First-principles data

## LaSAt [R3̄m], As incorporated on the S sublattice, 1 in 8
optB88-vdW results
remark: doubtful: it includes the strain energy of another functional's geometry
substitutional energy: 3.4 eV

## Y₂GeSb [Cmcm], (001) face, 4.1 Å film
DFT (LDA) results
E_vac − E_VBM: 3.7 eV

## RbPt₂Se₂S [C2/m]
DFT-r2SCAN results
enthalpy of formation: -0.8 eV/atom

## Heusler TiCu₂Al, Ge incorporated on the Al sublattice, 1 in 8
PET-OMAD-S (machine-learned potential) results
substitutional energy: 0.7 eV

## Ba₂NiZn [R3m], (112̄0) face, 6.5 Å film
DFT-PBEsol results
surface energy per unit area: 0.6 J/m^2

## HfZrSn [P6̄2m], (101̄0) face, 20.0 Å film
DFT (LDA) results
remark: doubtful: it includes the strain energy of another functional's geometry
surface energy per unit area: 2.1 J/m^2

## LaCoPdSb₂ [Cmme]
HSE03 results
density of states within about 0.4 eV of the Fermi energy: 0.350 states/eV per atom

## Am (americium) [I4/mmm]
DFT-PBEsol results
density of states within about 0.4 eV of the Fermi energy: 2.104 states/eV per atom
max. atomic spin moment ms: 6.063 Bohr magnetons

## ScTiAl₆ [P4/mmm], Ga incorporated on the Al sublattice (next to 8 Al, 2 Sc and 2 Ti), 1 in 24
DFT (LDA) results
remark: doubtful: it includes the strain energy of another functional's geometry
substitutional energy: -0.1 eV

## FrCs2NbO4 [I-42m]
DFT-HSE06 results
remark: doubtful
harmonic mean of the directional hole effective masses: 3.931 m0

## half-Heusler TiNiSb, (110) face, 12.5 Å film
HISS results
WF: 4.6 eV

## A15 Mo₃Ge, Ni incorporated on the Ge sublattice, 12.5% Ni
DFT-PBEsol results
density of states within about 0.4 eV of the Fermi energy: 0.508 states/eV per atom

## NiAl3 [Pnma], Fe substituting for Al (3-fold site), 2.08% Fe
DFT-HSE06 results
density of states within about 0.4 eV of the Fermi energy: 0.245 states/eV per atom
spin polarisation near the Fermi level: 1.20 %
net spin magnetisation per cell: 2.85 Bohr magnetons
max. atomic spin moment ms: 2.982 Bohr magnetons

## BeTl₂SiTe₄ [I4̄2m]
MS0 results
average electron effective mass: 0.39 m0

## Ba₄Bi₂S [C2/m], neutral native S interstitial, 28-atom cell, from the pure elements
DFT-PBEsol results
ΔEf: -1.8 eV

## tetragonal yttrium niobate [I4₁/a], (001) face, 5.4 Å film
DFT-r2SCAN results
calculated smallest direct gap: 4.799 eV
lab value: bulk YNbO4 (C2/c): optical gap 4.4 eV (luminescence excitation spectrum)